Calculated properties

* clean Mo(110) surface, inhibitor layer of butyl(dimethylamino)dimethylsilane (bound by SiMe2(nBu)(NMe2) → SiC8H20N* + ½ H2), in-plane cell area 1.54 nm²: optB88-vdW//r2SCAN+rVV10 (remark: r2SCAN+rVV10 missed its lab check on layers' densities and losses) incremental reaction energy per molecule from 0 to 0.7 molecules per nm² -1.74 eV, incremental reaction energy per molecule from 0.7 to 1.3 molecules per nm² -1.70 eV, incremental reaction energy per molecule from 1.3 to 2 molecules per nm² -0.84 eV
* bare W(110), ordered monolayer of the carboxylic acid C12H24O2 (R-COOH → RCOO* + ½ H2, R = undecyl): rev-vdW-DF2 (remark: not checked against measurements; a small difference, which magnifies errors; at one density or more, a carboxylate has bent over, and binds through its carbon too) incremental reaction energy per added molecule (3.54 → 4.04 nm⁻², negative if exothermic) -1.5 eV